Calculated properties

Crystal	System	Method	Remark	Half the slab's total excess 2D stress along the 6.81 Å lattice vector (tensile positive) [N/m]	Excess stress per surface transverse to the 6.81 Å cell edge (positive values tensile) [N/m]	Magnitude of the excess shear force per unit length per face along the 6.81 Å cell edge [N/m]
a free-standing (011) film of 3 cation layers cut from polar orthorhombic (Pmn21) HfO2	indexed on a 3.4 × 5.1 × 3.8 Å cell, bare, faces named by its polarization as cut	r2SCAN+rVV10	not checked against measurements; the film left that phase as it relaxed, and what it became depends on the search	5.65	0.67	1.30